Computed values

- Ga3Al2N2Sb3 (space group R3m): HSE12s near-Fermi-level density of states (DOS, window half-width ≈ 0.2 eV) 0.157 states/eV per atom
- yttrium nitride (Y2N) (space group R-3m): AM05 near-Fermi-level density of states (DOS, window half-width ≈ 0.2 eV) 1.045 states/eV per atom
- scandium aluminum gallium nitride (Sc6AlGaN2) (space group Fm-3m): GGA-PBEsol bulk modulus 118 GPa
- cubic BaZrO3 (space group Pm-3m), +1.5% shear strain between [110] and [001]: r²SCAN lowest q = 0 optical phonon frequency ν_opt (minus sign if imaginary) 98.25 cm-1, average ε_∞ 4.484, direction-averaged n(0) 2.118; vs observed: unstrained BaZrO3 (Pm-3m): electronic permittivity = 4
- CaZnSi2N4 (space group I-4): GGA-PBEsol ΔH_f -1.08 eV/atom
- Rb4Li2BiSb (space group Amm2), +3% uniaxial strain along [001], other dimensions held: HSE12 calculated band gap 1.13 eV
- Ca4Te3O (space group Pm-3m): SOGGA average electron effective mass 0.32 m0
- Bi2Te3S (space group P1): r²SCAN average volume per atom 36.0 Å³ per atom
- C11b FeAl2: optPBE-vdW (remark: doubtful: the gap is so narrow that the bands may be crossed or inverted) calculated minimum direct band gap 0.433 eV
- La4S2TeSeH4 (space group C2/m): r²SCAN+D3(BJ) (remark: doubtful: it includes the strain energy of another functional's geometry) ΔH_f -1.77 eV/atom
- intermetallic TiW (space group Imma): PBEsol+DMFT highest long-lived on-site d-electron moment in the paramagnetic (PM) phase 0.124 Bohr magnetons, instantaneous d-shell moment (maximum over sites) 1.609 Bohr magnetons, mass enhancement factor 1.091
- Hf3TiSe5Te3 (space group P3m1): r²SCAN+rVV10 ΔH_f -1.27 eV/atom
- Li2YSbTe3Se (space group Pm): GGA-PBEsol (remark: doubtful) average electron effective mass 0.40 m0
- Cs2TaOI4Br (space group I4mm): r²SCAN+D3(BJ)-ATM average ε_∞ 3.716, direction-averaged n(0) 1.928
- Y2Ag2Te3Se (space group Cm): PET-MAD-S 1.6 (machine-learned potential) isotropic aggregate V_S 1.898 km/s, Debye temperature (elastic) 206.5 K
- WAlO4 (space group Cmmm): HSE03 (remark: without LO-TO splitting) ω_max(Γ) 901 cm-1